Relaxed structures from a DFT study of an O vacancy near the interface of amorphous Al2O3 on monolayer MoS2

They can include metastable forms and reference structures, such as a clean host or a free molecule. Learned potentials proposed many of the starting structures, and made any amorphous part.

A periodic cell (Al120H16Mo32O187S64, charge +2), relaxed in HSE06+D3(BJ):
419
Lattice="12.6898 10.9897 0 -12.6898 10.9897 0 0 0 19.6064" pbc="T T T"
S -3.586 3.941 1.602
S -0.408 3.964 1.62
S -5.179 6.695 1.593
S -1.995 6.703 1.609
S -9.939 9.447 1.622
S 9.082 9.441 1.633
S -6.769 9.452 1.606
S -3.583 9.453 1.604
S -8.352 12.203 1.628
S -5.176 12.199 1.625
S -1.995 12.189 1.629
S 4.34 12.173 1.642
S 7.503 12.179 1.635
S 10.681 12.189 1.627
S -3.593 14.933 1.631
S -0.412 14.938 1.616
S 2.769 14.943 1.616
S 5.925 14.93 1.602
S -2.018 17.687 1.62
S 1.167 17.7 1.611
S 4.339 17.69 1.595
S -0.431 20.424 1.649
S 1.166 1.201 1.672
S 2.772 3.985 1.663
S 1.196 6.704 1.665
S 4.347 6.7 1.721
S 7.488 6.686 1.667
S -0.404 9.429 1.667
S 2.779 9.426 1.688
S 5.907 9.431 1.679
S 1.185 12.171 1.681
S -6.764 14.957 1.661
Mo -3.588 5.776 3.13
Mo -8.345 8.523 3.147
Mo -5.175 8.535 3.129
Mo 7.514 14.031 3.149
Mo -0.413 16.779 3.147
Mo 2.758 16.781 3.141
Mo 5.919 16.766 3.133
Mo -2.001 3.041 3.155
Mo 1.174 3.053 3.173
Mo -0.419 5.791 3.165
Mo 2.753 5.789 3.236
Mo 5.927 5.766 3.24
Mo -2.018 8.527 3.161
Mo 1.168 8.523 3.209
Mo 7.515 8.534 3.191
Mo -9.926 11.272 3.169
Mo -6.764 11.275 3.156
Mo -3.589 11.274 3.158
Mo -0.424 11.273 3.183
Mo 2.767 11.274 3.203
Mo 5.924 11.277 3.194
Mo 9.098 11.274 3.17
Mo 12.257 11.273 3.173
Mo -8.345 14.02 3.187
Mo -5.174 14.018 3.178
Mo -1.995 14.022 3.164
Mo 1.184 14.037 3.162
Mo 4.346 14.025 3.157
Mo -3.584 16.76 3.17
Mo -2.019 19.515 3.168
Mo 1.166 19.517 3.165
Mo 4.353 8.526 3.255
S -5.18 6.698 4.648
S 1.157 1.207 4.689
S 2.752 3.938 4.72
S -3.589 3.96 4.685
S -0.415 3.962 4.685
S -2.03 6.695 4.683
S 1.133 6.698 4.744
S 7.543 6.696 4.715
S -9.927 9.428 4.695
S -6.756 9.435 4.683
S -3.606 9.441 4.689
S -0.445 9.443 4.72
S 2.743 9.445 4.742
S 9.106 9.451 4.718
S -8.345 12.173 4.705
S -5.175 12.176 4.702
S -2.01 12.195 4.704
S 1.155 12.213 4.705
S 4.345 12.212 4.721
S 7.522 12.214 4.705
S 10.683 12.207 4.7
S -6.755 14.899 4.739
S -3.575 14.927 4.711
S 5.929 14.949 4.685
S -0.397 14.953 4.678
S 2.767 14.967 4.683
S -1.998 17.682 4.69
S 1.172 17.686 4.693
S 4.345 17.683 4.682
S -0.426 20.428 4.704
S 4.347 6.686 4.833
S 5.955 9.463 4.755
H 2.047 10.648 6.549
H -10.821 10.934 6.617
H -4.263 17.884 6.73
H -4.559 6.941 6.774
H 8.607 12.553 6.93
H -3.578 13.406 7.18
O -1.489 3.554 7.262
O 2.139 2.838 7.416
H 3.164 13.33 7.356
H -9.606 13.464 7.364
O 2.184 13.617 7.354
O -1.464 14.653 7.356
O 2.167 10.858 7.478
O -10.589 11.118 7.531
Al 4.244 6.635 7.628
O -4.377 6.947 7.727
O -2.177 9.08 7.654
O 10.497 9.287 7.664
O 9.133 12.617 7.729
O -1.068 17.712 7.694
O -4.09 17.885 7.683
O -0.509 0.805 7.813
O -1.294 6.478 7.773
O -0.455 11.663 7.817
O -8.079 13.147 7.759
O 4.605 13.053 7.837
O 3.898 4.95 7.895
O -3.277 12.812 7.871
O 0.664 20.014 7.861
Al -1.804 2.048 7.968
O 0.927 5.485 8.024
O 0.671 8.839 7.97
O 3.022 7.713 8.063
O -6.08 15.634 8.056
O 6.467 15.606 8.054
O 3.692 15.799 8.144
Al -0.784 16.014 8.121
O 0.981 16.403 8.095
Al -0.788 4.763 8.235
Al -2.672 7.536 8.206
Al -0.79 9.91 8.206
Al 1.244 12.3 8.156
Al -1.421 13.168 8.232
Al -2.477 18.682 8.195
Al -0.756 21.015 8.226
Al 1.126 1.555 8.264
Al 2.23 4.379 8.326
Al 0.3 7.146 8.317
O 5.749 7.271 8.316
Al 0.696 18.244 8.302
O 2.599 18.673 8.345
O -8.321 9.998 8.367
O 4.507 9.974 8.429
Al 5.096 14.636 8.448
Al -7.465 14.662 8.405
Al 2.477 9.339 8.463
Al -10.307 9.523 8.451
Al 2.037 15.042 8.475
Al -5.773 6.143 8.627
O -7.275 7.199 8.563
Al -7.648 11.69 8.637
Al -5.494 17.145 8.579
Al 5.074 11.644 8.757
Al 3.773 17.443 8.763
O -5.979 12.151 9.077
O 0.359 13.771 9.064
O 0.333 3.006 9.218
O 6.703 12.147 9.233
Al 5.396 8.725 9.325
Al -7.393 8.801 9.316
Al -4.264 12.528 9.336
Al 8.465 12.543 9.419
O -2.192 2.053 9.723
O 2.135 12.068 9.669
O -10.542 12.387 9.708
O -1.252 15.972 9.847
O -1.333 4.796 9.921
O -2.818 7.256 9.91
O -2.648 18.39 9.901
O -0.041 7.328 10.047
O -0.825 10.002 9.994
O -1.902 13.046 9.989
O 0.138 18.444 9.991
O -0.751 21.096 10.02
O 2.565 4.215 10.058
O -3.476 11.145 10.099
O 9.194 11.088 10.129
O 6.75 9.39 10.248
O -6.043 9.479 10.156
O -10.695 9.885 10.201
O -7.59 14.375 10.194
O 5.076 14.394 10.23
O 2.426 14.714 10.167
O -5.341 6.291 10.332
O 2.126 9.543 10.292
O -5.107 17.353 10.275
O -7.995 11.642 10.425
O 3.521 17.175 10.518
Al 1.574 2.82 10.581
O 4.699 11.501 10.599
Al 1.326 13.367 10.614
O -4.82 13.68 10.579
Al -1.064 3.148 10.684
O 7.882 13.688 10.655
Al -1.195 14.479 10.75
Al -1.45 6.367 10.764
O 4.519 8.569 10.841
O -8.258 8.655 10.845
Al -1.623 11.394 10.801
Al 10.927 11.375 10.758
Al -1.259 17.56 10.76
Al 0.226 8.873 10.929
Al -9.736 11.353 10.897
Al -6.585 12.926 10.855
Al 6.115 12.991 10.897
Al 0.465 19.978 10.886
Al -4.677 10.224 10.951
Al 2.944 11.248 10.965
Al 3.951 4.438 11.117
Al 8.095 10.191 11.088
Al 3.795 15.455 11.097
O -0.403 1.416 11.346
Al -4.006 7.212 11.308
Al -3.842 18.297 11.301
O 0.046 11.956 11.387
O 4.966 5.707 11.601
Al 5.564 10.007 11.616
Al 3.27 18.583 11.609
Al 6.639 5.893 11.684
O -3.805 8.936 11.74
Al -7.283 10.064 11.672
O 0.433 3.511 11.791
Al -6.076 5.703 11.81
Al 3.02 8.541 11.78
O 0.256 14.307 11.802
O 9.051 8.968 11.867
O -5.826 11.308 11.892
O 6.929 11.271 11.96
Al -4.115 14.293 12.038
O -2.412 14.744 12.013
O -2.272 3.515 12.078
O -2.766 6.194 12.075
O -10.224 12.944 12.063
Al 8.673 14.233 12.091
O -2.568 17.407 12.116
O 1.638 19.047 12.096
O 1.352 8.185 12.229
O 2.451 12.684 12.171
O -0.262 16.801 12.204
O -0.419 5.827 12.288
O -1.032 8.482 12.3
O -8.97 10.554 12.341
O 5.112 16.005 12.29
O -0.756 19.54 12.272
O 3.474 10.224 12.416
O -2.253 10.957 12.46
O 10.45 10.956 12.478
O 2.806 4.612 12.647
O 5.72 13.343 12.636
O -6.918 13.402 12.613
O 2.675 15.43 12.618
O -5.35 15.471 12.581
O -5.182 6.905 12.749
O 7.588 6.968 12.706
O 7.52 15.413 12.687
Al 0.539 1.805 12.813
Al -2.496 9.251 12.931
Al 0.534 12.626 12.935
Al 0.79 4.621 13.121
Al -1.959 4.979 13.089
O -6.702 9.172 13.108
O 6.001 9.203 13.145
Al 10.461 9.26 13.07
O -4.046 12.926 13.115
Al 0.807 15.521 13.056
Al -1.953 16.1 13.102
Al 0.335 18.271 13.081
Al 0.079 7.314 13.166
O 8.628 12.906 13.213
O 3.664 7.554 13.284
O 3.856 18.195 13.285
Al 3.033 2.857 13.624
O -11.496 11.217 13.582
Al -5.732 12.313 13.579
Al 6.923 12.345 13.627
Al 2.995 13.819 13.611
Al -2.577 12.163 13.683
Al 10.154 12.188 13.667
Al 5.901 14.893 13.693
Al -9.765 10.936 13.792
O 1.168 11.152 13.84
Al -6.641 14.805 13.808
Al 3.067 6.005 13.861
Al 2.893 10.998 13.877
Al 3.216 16.669 13.987
O -0.855 1.703 14.056
O 1.305 3.053 14.099
Al -4.755 5.818 14.085
O 1.289 6.113 14.061
Al -7.956 8.509 14.101
O -0.919 12.69 14.059
O 1.257 13.957 14.101
Al -4.794 16.912 14.077
O 1.393 16.966 14.088
Al 4.719 8.657 14.166
O -3.321 15.903 14.249
O -0.701 4.475 14.329
O -3.244 4.853 14.323
O -0.719 15.474 14.266
O 4.328 3.859 14.393
O -3.508 8.89 14.385
O 9.283 8.757 14.47
O 4.141 14.979 14.474
O -9.197 12.376 14.61
O 3.542 12.425 14.648
O -0.735 18.273 14.582
O -0.933 7.249 14.721
Al -5.378 9.269 14.72
Al 7.338 9.272 14.754
O -9.231 9.604 14.828
O -5.937 11.012 14.751
O 6.773 11.013 14.792
O -5.813 13.663 14.84
O 6.687 13.708 14.829
O 6.38 16.339 14.795
O -6.319 16.354 14.756
O -1.165 20.87 14.767
Al 0.078 0.112 14.953
O 3.512 9.755 14.979
O -1.194 9.891 14.988
Al 0.055 11.058 15.17
O 9.616 11.55 15.177
O -3.152 11.572 15.18
Al -0.292 2.948 15.384
O -6.842 8.362 15.428
Al -0.331 13.957 15.366
O 5.855 8.379 15.453
O 3.413 5.962 15.639
Al -0.136 16.78 15.607
Al -0.206 5.741 15.719
O -4.375 6.681 15.668
O -4.443 17.697 15.698
Al -2.793 18.289 15.749
Al -2.71 7.183 15.8
O 3.446 16.96 15.785
Al -0.316 19.502 15.886
Al -2.988 4.426 16.048
Al -0.385 8.513 16.022
Al -2.88 9.927 15.989
Al 9.855 9.943 15.997
Al -3.005 15.479 15.985
O 0.981 20.753 15.996
Al 4.244 4.447 16.087
O 0.349 1.399 16.182
O -2.072 2.918 16.227
O 0.959 9.722 16.19
O -2.112 13.954 16.192
Al 4.228 15.439 16.237
O 0.292 12.434 16.267
Al -8.806 12.542 16.341
O -1.902 16.818 16.302
Al -10.001 9.647 16.411
O -4.657 9.753 16.41
O 8.075 9.752 16.416
Al 3.878 12.554 16.411
O 0.464 15.251 16.43
O 0.483 4.226 16.472
O -1.891 5.731 16.477
Al 2.68 9.689 16.526
Al -5.787 5.623 16.567
O 0.747 7.105 16.576
Al -5.817 11.136 16.602
Al 6.879 11.133 16.626
Al -5.845 13.857 16.607
Al 6.826 13.86 16.586
Al -5.797 16.616 16.575
O 0.779 18.135 16.555
O 3.166 3.145 16.692
Al -3.054 12.519 16.654
Al 9.66 12.491 16.659
O -1.939 19.493 16.698
O -4.556 4.245 16.79
O -2.041 8.461 16.777
O -7.151 12.44 16.814
O 3.145 14.132 16.81
O -4.551 15.265 16.786
O 5.535 12.417 16.874
Al 2.446 6.726 17.004
O -6.99 15.201 16.962
O 5.71 15.194 17.04
Al -7.303 8.207 17.118
Al 5.377 8.201 17.14
O -9.865 11.297 17.141
O 7.971 12.542 17.12
Al 2.443 17.741 17.061
O 3.446 8.245 17.233
O -9.242 8.273 17.235
O 2.777 11.352 17.232
O -4.731 12.545 17.166
O -2.332 11.122 17.436
O 10.386 11.097 17.449
Al 1.822 3.938 17.555
O -6.551 6.787 17.617
O 6.108 6.77 17.628
O -6.96 9.922 17.62
Al -11.512 11.887 17.626
Al 1.758 14.976 17.574
O 5.756 9.899 17.659
Al 1.135 11.968 17.723
H -1.552 10.997 18.005
H 11.19 10.962 17.985
O 2.48 5.412 18.101
O 2.398 16.435 18.176
H -7.516 10.369 18.26
H 5.266 10.341 18.354
O 1.386 2.472 18.505
O -12.547 10.875 18.53
O 0.074 10.97 18.613
O 1.28 13.56 18.572
H 0.228 10.354 19.327
H 0.295 21.29 19.278
H 1.082 2.479 19.419
H 0.758 13.665 19.374

A periodic cell (Al120H16Mo32O187S64, charge +1, net moment 1 μB), relaxed in HSE06+D3(BJ):
419
Lattice="12.6898 10.9897 0 -12.6898 10.9897 0 0 0 19.6064" pbc="T T T"
S 0.449 7.234 1.548
S 0.429 1.751 1.611
S -4.315 4.484 1.56
S -1.134 4.487 1.554
S 2.027 4.482 1.576
S -5.9 7.227 1.572
S -2.736 7.241 1.564
S 3.629 7.221 1.556
S 6.792 7.226 1.563
S -10.64 9.968 1.573
S -7.474 9.97 1.564
S -4.312 9.975 1.572
S -1.172 9.979 1.59
S 2.046 9.974 1.582
S 5.212 9.975 1.562
S 8.377 9.975 1.56
S -9.061 12.728 1.556
S -5.894 12.724 1.561
S -2.724 12.724 1.578
S 0.422 12.742 1.641
S 3.622 12.731 1.569
S 6.791 12.728 1.561
S 9.963 12.726 1.561
S -7.483 15.469 1.556
S -4.309 15.469 1.56
S -1.128 15.47 1.569
S 2.026 15.468 1.596
S 5.202 15.47 1.568
S -2.73 18.224 1.559
S 0.455 18.215 1.552
S 3.629 18.207 1.564
S -1.164 20.963 1.57
Mo -2.722 3.577 3.096
Mo 0.441 3.585 3.122
Mo 3.621 3.566 3.1
Mo -4.312 6.309 3.102
Mo -1.138 6.32 3.086
Mo 2.036 6.319 3.094
Mo 5.207 6.305 3.1
Mo -9.055 9.047 3.101
Mo 3.635 9.046 3.099
Mo -5.894 9.061 3.11
Mo -2.736 9.062 3.123
Mo 0.431 9.055 3.097
Mo 6.797 9.06 3.102
Mo 9.958 9.064 3.107
Mo -10.649 11.816 3.094
Mo -7.482 11.808 3.096
Mo -4.318 11.807 3.107
Mo -1.152 11.803 3.132
Mo 2.04 11.817 3.111
Mo 5.208 11.808 3.1
Mo 8.374 11.806 3.095
Mo 11.542 11.801 3.106
Mo -5.899 14.555 3.1
Mo -2.723 14.566 3.107
Mo 0.443 14.575 3.148
Mo 3.622 14.555 3.117
Mo 6.792 14.557 3.104
Mo -4.312 17.3 3.096
Mo -1.136 17.31 3.09
Mo 2.038 17.308 3.106
Mo 5.206 17.295 3.111
Mo 0.434 20.045 3.09
S 0.447 1.736 4.64
S -4.307 4.478 4.642
S -1.146 4.513 4.627
S 2.04 4.497 4.642
S -5.895 7.226 4.646
S -2.72 7.221 4.639
S 0.446 7.227 4.632
S 3.623 7.22 4.64
S 6.793 7.226 4.637
S -10.661 9.965 4.597
S -7.482 9.98 4.641
S 2.03 9.958 4.599
S 5.211 9.975 4.639
S 8.376 9.98 4.645
S -9.065 12.72 4.625
S -5.904 12.726 4.641
S -2.74 12.736 4.644
S 3.632 12.717 4.638
S 6.794 12.723 4.64
S 9.963 12.732 4.623
S -7.483 15.465 4.638
S -4.314 15.472 4.641
S -1.152 15.508 4.641
S -2.722 18.22 4.63
S 0.446 18.224 4.634
S 3.624 18.216 4.648
S -1.139 20.962 4.641
S -4.319 9.981 4.658
S -1.14 9.966 4.658
S 0.447 12.724 4.666
S 2.044 15.489 4.664
S 5.211 15.465 4.651
H 2.101 10.469 6.629
H -10.717 10.685 6.616
H -4.238 17.85 6.747
H -4.377 6.932 6.784
H 8.815 12.627 6.954
H -3.442 13.074 7.104
O 2.25 2.604 7.339
O -1.307 3.446 7.276
H 3.283 13.216 7.347
H -9.491 13.255 7.289
O -1.25 14.471 7.334
O 2.311 13.504 7.364
O 2.339 10.745 7.525
O -10.46 10.921 7.516
O -4.187 6.825 7.723
O -2.072 9.026 7.676
O -7.941 12.978 7.738
O -0.982 17.545 7.685
O -4.078 17.803 7.697
O -2.095 20.115 7.681
O -0.384 0.641 7.816
O -1.03 6.454 7.77
O 9.309 12.528 7.766
O 3.94 4.735 7.929
O -0.287 11.54 7.856
O -3.115 12.65 7.9
O 4.747 12.917 7.854
O 0.775 19.855 7.864
Al -1.609 1.949 8.015
O 1.088 5.298 8.028
O 0.81 8.785 7.988
O -5.983 15.497 8.03
O 6.618 15.477 8.053
O 3.842 15.677 8.147
Al -0.648 15.858 8.111
O 1.111 16.276 8.092
Al -0.652 4.738 8.183
Al -2.451 7.442 8.197
Al -0.655 9.791 8.243
Al 1.406 12.18 8.203
Al -1.282 13.013 8.239
Al -2.396 18.515 8.186
Al -0.653 20.853 8.232
Al 1.276 1.348 8.258
Al 2.29 4.084 8.339
Al 0.809 18.097 8.302
O 2.734 18.527 8.346
Al 0.716 7.037 8.378
O -8.167 9.859 8.382
Al -7.375 14.525 8.364
O 5.732 7.102 8.534
O 2.828 7.453 8.463
Al -10.176 9.362 8.465
O 4.592 9.811 8.509
Al 5.244 14.507 8.45
Al 2.181 14.927 8.493
Al -5.598 6.016 8.612
O -7.108 7.073 8.566
Al 2.58 9.24 8.575
Al -7.496 11.554 8.645
Al -5.464 17.007 8.602
Al 4.124 6.313 8.671
Al 5.188 11.511 8.791
Al 3.933 17.32 8.768
O -5.829 12.045 9.087
O 0.537 13.656 9.132
O 0.52 2.801 9.214
O 6.838 12 9.246
Al -7.223 8.675 9.325
Al 5.565 8.631 9.412
Al -4.116 12.401 9.358
Al 8.599 12.392 9.425
O 2.34 11.96 9.697
O -10.374 12.181 9.692
O -2.002 1.912 9.761
O -1.096 15.806 9.845
O -1.126 4.676 9.897
O -2.605 7.118 9.897
O -2.539 18.202 9.891
O -0.67 9.87 10.035
O -1.733 12.907 9.995
O 0.257 18.29 9.994
O -0.617 20.936 10.026
O 2.701 3.957 10.061
O 0.197 7.215 10.084
O -3.317 11.033 10.131
O 9.35 10.958 10.144
O -5.878 9.37 10.158
O -10.548 9.705 10.215
O -7.419 14.305 10.163
O 5.244 14.27 10.238
O 2.611 14.614 10.181
O -5.147 6.159 10.317
O 6.912 9.28 10.309
O -5.021 17.188 10.303
O 2.266 9.47 10.398
O -7.838 11.516 10.433
O 3.698 17.06 10.525
Al 1.729 2.594 10.602
O 4.866 11.374 10.641
Al 1.542 13.256 10.65
O -4.642 13.563 10.6
Al -0.873 3.028 10.673
O 8.041 13.541 10.664
Al -0.966 14.313 10.749
Al -1.128 17.387 10.749
Al -1.228 6.246 10.754
Al 11.1 11.246 10.767
Al -1.452 11.272 10.823
Al -6.444 12.85 10.839
O 4.685 8.419 10.916
O -8.082 8.534 10.853
Al -9.572 11.177 10.898
Al 6.27 12.868 10.911
Al 0.603 19.82 10.893
Al 0.401 8.761 10.985
Al -4.519 10.109 10.971
Al 3.109 11.12 11.018
Al 4.109 4.431 11.057
Al 8.274 10.061 11.134
Al 3.982 15.346 11.112
Al -3.797 7.076 11.285
Al -3.697 18.139 11.316
O -0.194 1.235 11.351
O 0.222 11.835 11.414
Al 3.437 18.471 11.614
O -3.623 8.805 11.707
Al 5.728 9.883 11.704
Al -7.105 9.964 11.668
O 0.585 3.348 11.794
Al -5.874 5.58 11.805
O 0.47 14.178 11.834
Al -5.829 16.668 11.764
Al 3.19 8.395 11.861
O 9.232 8.815 11.869
O -5.666 11.207 11.898
O 7.105 11.129 12.02
O -2.171 14.554 12.05
O -2.093 3.388 12.061
O -2.558 6.064 12.064
O -10.082 12.754 12.075
Al -3.881 14.125 12.053
Al 8.857 14.093 12.088
O -2.411 17.225 12.099
O 1.791 18.89 12.092
O 5.303 5.102 12.202
O 2.639 12.563 12.189
O -0.099 16.653 12.222
O -0.211 5.701 12.295
O 1.525 8.084 12.314
O -0.861 8.346 12.332
O -8.8 10.401 12.349
O 5.308 15.895 12.294
O -0.594 19.398 12.296
O 3.689 10.094 12.468
O -2.074 10.838 12.478
O 10.606 10.821 12.486
O 2.88 4.503 12.576
O -6.802 13.308 12.578
O -5.01 15.333 12.647
O 2.875 15.303 12.637
O -4.971 6.778 12.736
O 7.775 6.826 12.73
O 5.902 13.221 12.653
O 7.714 15.284 12.682
Al 0.712 1.651 12.828
Al -2.338 9.128 12.912
Al 0.73 12.497 12.96
Al 0.995 4.488 13.091
Al -1.762 4.84 13.081
O -6.508 9.069 13.105
Al 1.005 15.389 13.086
Al -1.743 15.95 13.11
Al 0.498 18.126 13.092
Al -2.064 20.115 13.08
Al 0.266 7.175 13.206
O 6.181 9.045 13.208
O -3.881 12.794 13.171
O 8.814 12.78 13.227
O 3.857 7.356 13.306
O 4.037 18.089 13.287
O -11.31 11.073 13.619
Al -5.618 12.267 13.583
Al -9.495 13.736 13.585
Al 3.202 13.685 13.634
Al -2.395 12.037 13.707
Al 10.332 12.049 13.685
Al 7.109 12.218 13.652
Al -6.597 14.828 13.664
Al 6.105 14.777 13.701
Al -9.572 10.843 13.796
Al 3.313 5.757 13.904
Al 3.094 10.84 13.935
O 1.371 11.022 13.871
Al 3.413 16.554 13.987
O -0.678 1.557 14.063
O 1.48 2.905 14.094
Al -4.539 5.708 14.082
O 1.481 5.939 14.131
Al -7.77 8.409 14.094
O -0.722 12.551 14.087
O 1.466 13.823 14.13
Al -4.582 16.743 14.094
O 1.585 16.847 14.092
Al 4.901 8.451 14.217
O -0.514 4.331 14.322
O -3.043 4.721 14.322
O -0.508 15.336 14.298
O -3.065 15.809 14.301
O 4.358 3.887 14.394
O -3.357 8.848 14.357
O 9.463 8.64 14.482
O 4.351 14.855 14.482
O -8.981 12.293 14.59
O -0.572 18.12 14.608
Al -5.203 9.205 14.698
O 3.755 12.282 14.666
O -0.744 7.115 14.753
Al 7.512 9.136 14.791
O -9.037 9.506 14.831
O -5.767 10.943 14.753
O 6.96 10.888 14.825
O -5.804 13.635 14.781
O 6.884 13.588 14.842
O 6.597 16.225 14.795
O -6.146 16.276 14.762
O -0.976 20.726 14.78
O 3.688 9.572 15.011
O -0.993 9.753 15.029
Al -12.43 10.959 14.974
Al 0.239 10.937 15.19
O 9.803 11.409 15.196
O -2.928 11.45 15.217
Al -0.09 2.816 15.373
O -6.65 8.265 15.418
Al -0.131 13.825 15.395
O 6.038 8.252 15.515
Al 0.051 16.638 15.644
Al 0.044 5.605 15.692
O 3.621 5.898 15.708
O -4.143 6.558 15.67
O -4.24 17.575 15.708
O 3.655 16.844 15.776
Al -2.579 18.133 15.752
Al -2.472 7.001 15.861
Al -0.128 19.365 15.902
Al -2.774 4.279 16.042
Al -2.706 9.791 15.984
Al 10.039 9.795 16.006
Al -2.796 15.351 16.026
O 1.166 20.616 16.028
Al 4.409 4.357 16.138
Al -0.19 8.391 16.056
O 0.53 1.264 16.187
O -1.87 2.771 16.232
O -1.906 13.826 16.233
Al 4.434 15.325 16.244
O 1.15 9.613 16.253
O 0.485 12.306 16.29
Al -8.61 12.434 16.332
Al -9.805 9.528 16.41
O 8.266 9.623 16.445
O -4.485 9.656 16.407
Al 4.095 12.43 16.428
O -1.691 16.68 16.371
O 0.693 4.087 16.468
O -1.657 5.56 16.497
Al -5.684 13.764 16.548
O 0.672 15.116 16.461
Al -5.573 5.502 16.563
O 0.941 6.991 16.607
Al 2.878 9.552 16.57
Al -5.638 11.04 16.602
Al 7.034 13.738 16.6
Al -5.614 16.511 16.568
O 0.978 18 16.562
O 3.362 3.022 16.721
Al 7.079 11.006 16.66
Al 9.866 12.35 16.676
Al -2.857 12.394 16.685
O -1.75 19.352 16.71
O -4.345 4.121 16.791
O -1.863 8.328 16.796
O -6.966 12.33 16.824
O 3.362 14.009 16.808
O -4.373 15.143 16.758
O 5.748 12.302 16.901
O -6.81 15.102 16.976
O 5.92 15.081 17.042
Al 2.638 6.617 17.052
Al -7.094 8.097 17.108
O -9.668 11.181 17.119
O 8.179 12.418 17.142
O -4.553 12.458 17.119
Al 2.651 17.619 17.053
Al 5.573 8.077 17.203
O -9.042 8.153 17.229
O 2.999 11.224 17.235
O 3.638 8.132 17.316
O -2.159 10.991 17.484
O 10.596 10.954 17.459
Al 2.01 3.806 17.575
O -6.34 6.676 17.6
O -6.768 9.805 17.632
Al -11.306 11.765 17.616
Al 1.977 14.84 17.592
O 6.323 6.649 17.669
O 5.961 9.777 17.711
Al 1.358 11.828 17.719
H 11.376 10.804 18.021
O 2.667 5.28 18.124
H -1.4 10.858 18.072
O 2.637 16.306 18.16
H -7.3 10.226 18.309
O 1.584 2.336 18.513
H 5.523 10.186 18.461
O -12.309 10.764 18.576
O 1.539 13.408 18.572
O 0.333 10.871 18.702
H 0.622 10.145 19.249
H 1.076 2.338 19.341
H 0.682 21.149 19.252
H 1.026 13.429 19.395
